First-principles data

## anatase TiO₂, cobalt atom occupying a titanium lattice site, charge -1, spin 2, about Cs symmetry, nucleus: O with 2 Ti at 1.86 to 1.94 Å and 1 Co at 1.99 Å, 1.99 Å from the atom with the most spin, mean of 2 alike
PBEsol on HSE06 geometries results
isotropic ¹⁷O HFCC: -16.9 MHz
anisotropic ¹⁷O hyperfine coupling constant b (A∥ = a + 2b): -2.82 MHz
¹⁷O quadrupole coupling constant: -1.83 MHz
spin density integrated over the atom's Voronoi cell: 0.102 electrons

## gas-phase dissociative ionization e⁻ + CrO2Et2 → CrO2Et + C2H5⁺ + 2 e⁻
B2GP-PLYP-D3(BJ)//ωB97X-D3(BJ) results
remark: not checked against measurements; the double hybrid and the other functionals disagree; spin-contaminated
minimum energy thermochemically required for the reaction at 0 K: 11.12 eV

## baddeleyite (ZrO₂), chlorine atom occupying an oxygen lattice site next to a magnesium atom occupying a zirconium lattice site, charge 0, spin 1/2, on the O site with 3 Zr at a mean 2.09 Å, about C1 symmetry, nucleus: Zr with 6 O at 2.05 to 2.25 Å and 1 Cl at 2.67 Å, 5.1 Å from the atom with the most spin
PBEsol on HSE06 geometries results
remark: this charge is never the stable one; the isotropic part lacks core polarization
axial hyperfine parameter b of ⁹¹Zr (defined by A∥ = a + 2b): -1.97 MHz

## amorphous InGaZnO₄ capped with amorphous SiO₂ (model no. 2), O atom (bonded to 1 H at 0.97 Å, 1 Ga at 1.98 Å, 1 Zn at 2.22 Å and 1 In at 2.24 Å; bonded to the added H; 3.1 Å into the amorphous InGaZnO4 from the interface) at Mg on Ga's site with added H (charge 0; 3.3 Å into the amorphous InGaZnO4 from the interface) in a stack
HSE06 ΔSCF results
remark: atoms' shifts narrowly missed their lab check; one small model of the interface
core-level shift (CLS) of O 1s from its mean binding energy inside the pristine (defect-free) amorphous InGaZnO₄: 1.75 eV

## α-quartz SiO₂(101̄0) bearing 7.6 vicinal Si-OH per nm², surface O atom (bonded to H and Si, and to Zr of the adsorbate; donating an H bond to O; level with the adsorbate-free surface's top heavy atom) beside intact adsorbed ZrCl4, coverage 0.76 per nm²
r2SCAN ΔSCF on r2SCAN+rVV10 geometries results
remark: its lab check passed, but had no case like this
binding energy E_b of the oxygen 1s level with respect to the vacuum level of the surface without adsorbates (calibrated to one measured line): 538.72 eV
O 1s core-level shift with respect to the substrate line: 0.60 eV
O 1s initial-state shift vs. the substrate line: 0.69 eV
final-state (screening) contribution to the O 1s binding energy shift from the substrate line: -0.09 eV

## gaseous Rh(hfac)(C2H4)2, name: bis(ethylene)(hexafluoroacetylacetonato)rhodium
binary-encounter-Bethe (BEB) theory on G0W0 levels//ωB97X-D3(BJ) results
remark: not checked against measurements
electron-impact total ionization cross section (TICS) at 70 eV: 35.3 Å²
electron-impact total ionization cross section (TICS) at 100 eV: 35.9 Å²
electron-impact total ionization cross section (TICS) at 200 eV: 30.6 Å²
electron-impact total ionization cross section (TICS) at 500 eV: 19.1 Å²
electron-impact total ionization cross section (TICS) at 1000 eV: 11.9 Å²

## fluorinated bixbyite In2O3(111), with 3.4 F per nm², ligand transfer F* + Hacac → acac* + HF, which hands acac to a top In atom (originally bonded to 3 O and 3 F), 1.78 nm² cell
RPBE//r2SCAN+rVV10 results
remark: not checked against measurements
ΔE of the deepest bound state found vs. the separated reactants: 0.14 eV

## interstitial O near the interface of Al2O3 on 4H-SiC(0001), 5.0 Å into the 4H-SiC from interface 2, the C face, (000-1), of 4H-SiC against Al2O3, bonded to 1 C + 2 Si at charge +2, bonded to 3 Si at charge -2
r2SCAN results
remark: one site in one model; one charge is only metastable; involves a charge that breaks a bond of the interface's own; the same calculation in HSE06 missed its lab check
defect level (-1/-2) above E_V of 4H-SiC: 2.61 eV

## Sc segregated at the Σ9 (221)[11̄0] symmetric tilt grain boundary in bcc Mo, one solute atom per 0.89 nm²
r2SCAN results
remark: only its sign was checked against measurements
Rice-Wang ΔW_sep per solute, most favorable free-surface site on either side of the fracture (< 0 embrittling): -0.31 eV
segregation-induced change in ideal work of fracture per unit area, solute at its most stable site on either fracture surface: -0.06 J/m²

## Mg-substituted wurtzite ZnS (8.33% cation-site substitution), stress-free, one quasi-random Zn44Mg4S48 cell
HSE06 on r2SCAN+rVV10 geometries results
remark: this method missed its lab check
calculated band gap E_g (counting any defect levels): 3.57 eV

## uncoated TiN(100) substrate, ordered monolayer of the phosphonic acid C11H23O3P (R-PO(OH)2 → RPO3H* + ½ H2, R = undec-10-enyl), 4.48 molecules per nm², 2 per cell
rev-vdW-DF2 results
remark: not checked against measurements
energy of reaction per attached molecule starting from the unfunctionalised substrate and the gas (negative if downhill): -3.79 eV
energy change per unit area on reaction of the gas with the uncoated surface (negative if energy is released): -17.0 eV/nm²
work function of the bare surface: 3.19 eV

## amorphous multicomponent oxide with In, Ga and Zn cations in a mole ratio of 3:2:1, O atom (bonded to 1 In, 1 Ga and 2 Zn; 3.01 Å from the defect) at interstitial H (charge -1; as a hydroxyl; nearest metals Ga at 2.4 Å, Ga at 2.5 Å, In at 2.6 Å, In at 2.9 Å and Ga at 3.3 Å)
LAK on r2SCAN geometries results
remark: such values missed their lab check; a learned potential made the glass; metals trap two of the electrons, and in HSE06 such forms are almost never as stable as charge +1
¹⁷O QCC (C_Q): -2.29 MHz

## Si(111) with a monolayer of H (one on each outermost Si atom), etch step (*Si)3Si(CH3) + HF(g) → (*Si)2SiF(CH3) + *SiH (HF breaking the Si-Si back bond), 1.15 nm² cell
HSE06-D3(BJ)//r2SCAN+rVV10 results
remark: its k-points omit Γ, so the gap may be too wide
calculated band gap of the thin slab before the reaction step, including surface states: 1.85 eV
position of the slab's highest filled level prior to reaction, with the vacuum level set to zero: -5.12 eV
vacuum-referenced lowest unoccupied eigenvalue of the slab prior to the step: -3.27 eV
calculated band gap of the thin slab at the transition state, including surface states: 1.84 eV
calculated band gap of the thin slab with adsorbed products, including surface states: 1.84 eV

## non-crystalline In-Ga oxide of metal composition In:Ga = 1:5, O atom (of a hydroxyl; neighbours Ga at 1.95 Å (which has 4 O), Ga at 2.24 Å (5 O), In at 2.24 Å (6 O); H at 0.995 Å; 0.99 Å from the defect) at interstitial H (charge +1; as a hydroxyl; nearest metals Ga at 2.4 Å, Ga at 2.5 Å, Ga at 2.6 Å, In at 2.8 Å and Ga at 2.8 Å), 1 eV broadening, energy scale calibrated to ZnO's measured peak
LAK with a full core hole on r2SCAN geometries results
remark: such values missed their lab check; a learned potential made the glass
O K-edge absorption threshold (taken at a cross-section of 0.25 Mb): 533.80 eV
center of gravity of the O K-edge absorption from 528 to 548 eV: 539.89 eV
O K-edge XANES peak energy (peak 1 of 2): 535.1 eV
O K-edge XAS peak position (peak 2 of 2): 541.1 eV

## Ti₂AlC in No. 194, V_C–Ar complex
r2SCAN+rVV10 on rescaled r2SCAN geometries results
remark: not checked against measurements
log10 of the vacancy concentration per host atom required to trap 50% of the Ar at 100 °C: -6.5
log10 of the vacancy concentration per host atom required to trap 50% of the Ar at 400 °C: -3.7
log10 of the vacancy concentration per host atom required to trap 50% of the Ar at 800 °C: -2.5

## Ge, substitutional cobalt, at the measured lattice, charge -2, spin 3/2, about Td symmetry, nucleus: Co with 4 Ge at 2.35 to 2.36 Å, part of the defect and with the most spin
DD-PBE0 on HSE06 geometries results
remark: not checked against measurements
⁵⁹Co NQCC: 0.00 MHz

## α-Al2O3 in R-3c, Ga on Al's site next to La on Al's site, charge +2, spin 1, about C1 symmetry
r2SCAN on HSE06 geometries results
spin population summed over all Al atoms: -0.03 electrons
spin population summed over all Ga atoms: 0.00 electrons
spin population summed over all La atoms: 0.05 electrons
spin population summed over all O atoms: 1.98 electrons

## 2H-MoSe₂ in No. 194, chromium at an interstitial site
DD-RSH-CAM results
remark: a lower state may be missing; a less sure level; this method missed its lab check on levels
ZPL energy for electron capture by the +2 charge state: 1.00 eV
E_rel (e⁻ capture at q = +2): 0.06 eV
free-to-bound emission peak (radiative electron capture, initial q = +2): 0.94 eV
emission linewidth at 300 K for electron capture by the +2 charge state: 0.13 eV

## adlayer of acac on Al/Cu-terminated θ-CuAl2(101), 1.88 nm² cell, acac: acetylacetonate
rev-vdW-DF2 results
remark: at best metastable in rev-vdW-DF2; lies above a mixture of thinner and denser layers in rev-vdW-DF2
WF at 2.7 per nm²: 2.57 eV
average Bader charge per adsorbate at a coverage of 2.7 nm⁻²: -1.08 e

## reactant complex (RC) for the ligand-exchange reaction WH₂Br₃ + SiH₄ → WH₃Br₂ + SiH₃Br in the gas phase, doublet
ωB97X-D3(BJ) results
interatomic distance R(W-Br) for the bond cleaved during the reaction: 2.44 Å
W-Br Mayer bond order (bond broken by the reaction): 1.03
interatomic distance R(Si-H) for the bond cleaved during the reaction: 1.54 Å
Si-H Mayer bond order (bond broken by the reaction): 0.62
W-H internuclear distance for the bond formed in going from reactants to products: 1.90 Å
Mayer bond order of the W–H bond formed in the reaction: 0.30

## RuAl in No. 221, antimony diffusing by the vacancy mechanism, starting from Sb on Ru's site and a vacancy of Ru, whose lowest pair has Sb moved to Al's site
r2SCAN results
net Bader charge of the Sb atom in the transition state: 0.26 e
μ(Sb) at the transition state: 0 Bohr magnetons
relaxation volume at the saddle point: 11.3 Å³
closest Sb-Ru contact in the saddle-point configuration: 2.56 Å
closest Sb-Al contact in the saddle-point configuration: 2.84 Å

## amorphous multicomponent oxide with In, Ga and Zn cations in a mole ratio of 3:1:2, O atom (neighbours Ga at 1.85 Å (which has 4 O), Zn at 1.92 Å (3 O), In at 2.05 Å (5 O), Zn at 2.49 Å (6 O); 2.87 Å from the defect) at an O vacancy holding one H (charge +1; as H on metal; the missing O was bonded to 1 In and 2 Zn; nearest metals Zn at 1.9 Å, Zn at 2.0 Å, In at 2.1 Å, In at 3.3 Å and Ga at 3.4 Å)
HSE06 ΔSCF on r2SCAN geometries results
remark: not checked against measurements; a learned potential made the glass; without the cell's charged background, about 0.2 eV higher per unit of positive charge
O 1s binding energy relative to the average for oxygen in the defect-free film: 0.59 eV

## dissociation of adsorbed CH₃ into adsorbed CH₂ and adsorbed H on the Si-terminated (011) surface of PtSi (b < a < c setting) precovered with 15.8 Si per nm², 1.58 nm² cell
harmonic transition-state theory on r2SCAN+rVV10//rev-vdW-DF2 results
remark: the same calculation in rev-vdW-DF2 missed its lab check on clean surfaces' barriers; the surface itself rearranges; the layer rearranges into a lower form than its reference; the barrier may be too high, as the path starts above the reactants' lowest state; the search may have missed a lower arrangement of the layer
log10 k_f(200 °C) in s⁻¹: -11.1
log10 k_f(300 °C) in s⁻¹: -7.0
log10 k_f(400 °C) in s⁻¹: -4.1

## interstitial oxygen near the interface between amorphous HfO₂ and the underlying amorphous Al₂O₃, 1.8 Å into the amorphous HfO2 from interface 1, bonded to 2 Al + 1 O at charge +2, bonded to 4 Al at charge -2
HSE06 results
remark: one site in one model; a metastable level; the glass itself may hold the carrier; the defect moves or rebonds away from this site; its depth differs with its charge; this method missed its lab check; includes rebonding
Franck–Condon (vertical) transition level from charge +2 to +1, above E_v of a-HfO₂: 5.18 eV
E_relax after vertical transition (+2 → +1): 4.30 eV
mass-weighted displacement ΔQ between charge states +2 and +1: 12.4 amu^½ Å

## GaN, arsenic atom occupying a nitrogen lattice site next to a boron atom occupying a gallium lattice site, charge +1, Cs symmetry, local vibrational mode: the 7th highest of 7, in a phonon gap
r2SCAN results
mode kinetic energy fraction on N at 1.58 Å from the defect B atom (higher value of 2 such neighbors): 0.27
KE(defect B)/KE(mode): 0.22
KE(N)/KE(mode) for N at 1.58 Å from defect B (lower ratio of 2 such atoms): 0.13
modal KE fraction (N neighbour, 1.57 Å from defect B): 0.12
modal KE fraction (As neighbour, 2.18 Å from defect B): 0.02
polar angle θ of the displacement relative to c (defect B): 36 degrees

## bare Nb(110), ordered monolayer of the carboxylic acid C13H26O2 (R-COOH → RCOO* + ½ H2, R = dodecyl), 4.34 molecules per nm², 1 per cell
optB88-vdW on rev-vdW-DF2 geometries results
remark: not checked against measurements; noisy by about 0.05 eV
work function of the bare surface: 4.71 eV

## O vacancy with added H near the Al₂O₃/In-terminated InP(001) interface, 0.1 Å into the amorphous Al2O3 from interface 1, the upper cation-terminated (001) face of InP against Al2O3
HSE06 results
remark: one site in one model; includes a wider rearrangement of the stack; not checked against measurements
binding energy E_b referenced to an isolated H atom, positive for a bound state, with the defect charge unchanged at +1: 3.53 eV
binding energy E_b referenced to an isolated H atom, positive for a bound state, with the defect charge unchanged at 0: 2.29 eV
binding energy E_b referenced to an isolated H atom, positive for a bound state, with the defect charge unchanged at -1: 2.44 eV
H removal energy referenced to the free atom at E_F = E_v + E_g of InP (positive if bound): 2.42 eV

## clean (0001) surface of cobalt, Cl atom (bonded to 3 Co of the surface; one of 2 alike) of the adsorbed product of the step TiCl3* → TiCl2* + Cl* (earlier: TiCl4 dissociates at its bond to Cl), coverage 1.19 per nm²
RPBE ΔSCF on r2SCAN+rVV10 geometries results
remark: not checked against measurements; the product may have lower forms
ΔBE(Cl 2p3/2) vs. Cl bonded to Ti in TiCl₄(g) (adsorbate-free surface work function Φ added): -2.49 eV

## rutile GeO2 in P42/mnm, Nb on Ge's site, net spin 0 μB at charge +1 and 1 μB at charge 0
HISS results
remark: such values missed their lab check
Franck–Condon shift d_FC in charge state +1, from the geometry of charge state 0: 0.90 eV
Huang-Rhys parameter for charge state +1, from the relaxed geometry of charge state 0: 12
effective phonon energy at charge +1, +1/0 configuration coordinate: 66 meV
Franck–Condon shift d_FC in charge state 0, from the geometry of charge state +1: 0.90 eV
Huang-Rhys parameter for charge state 0, from the relaxed geometry of charge state +1: 12
effective phonon energy at charge 0, +1/0 configuration coordinate: 65 meV

## bare β-Ga2O3(010), C atom (in C2H6N; bonded to 3 H and N; one of 2 alike) of the adsorbed product of the step Hf(NMe2)4 → Hf(NMe2)3* + NMe2*, coverage 0.73 per nm²
r2SCAN ΔSCF on r2SCAN+rVV10 geometries results
remark: not checked against measurements; the surface is metastable, as it has a lower form; the product may have lower forms
C 1s binding-energy shift relative to gas-phase Hf(NMe2)4 (C bonded to 3 H and N), averaged over 8 atoms of this kind: 0.29 eV
initial-state C 1s chemical shift relative to C bonded to 3 H and N in gaseous Hf(NMe2)4, averaged over 8 such sites: 1.32 eV
ΔBE_final(C 1s) vs. gas-phase TDMAHf, C with 3 H and N neighbours, mean over 8 such atoms: -1.03 eV

## reaction CH₃N(CH₂)CH₂* → CH₂NCH₂* + CH₃* on Al/Cu-terminated η2-CuAl(001) (axes b < c < a)
harmonic transition-state theory on r2SCAN+rVV10//rev-vdW-DF2 results
remark: the same calculation in rev-vdW-DF2 missed its lab check on barriers; a stray imaginary mode, so a lower structure may lie near
log10 k_f(200 °C) in s⁻¹: -5.8
log10 k_f(300 °C) in s⁻¹: -2.2
log10 k_f(400 °C) in s⁻¹: 0.3
log10 of the reverse rate constant in s⁻¹ at 300 °C, per site at unit coverages: -6.5

## ceria (CeO₂) in No. 225, chromium at an interstitial site
HSE06 results
remark: a lower state may be missing; less sure for a partly filled d or f shell; r2SCAN misplaces the host's 4f levels; a charge may not be stable; an unsure finite-size correction; the host's gap may be too narrow; this method missed its lab check
charge-state transition level (+6/+5) referenced to the VBM: 0.23 eV
charge-state transition level (+6/+5) under the CBM: 3.40 eV